Computed values

1. CeRu4B4 (space group P42/n): r2SCAN heat of formation -0.55 eV per atom
2. GdRh2H3 (space group R-3m): r2SCAN heat of formation -0.44 eV per atom
3. Ta2WCP (space group Cmcm): r2SCAN heat of formation -0.52 eV per atom
4. Zr2ZnGa7 (space group P4mm), no spin: PBE heat of formation -0.36 eV per atom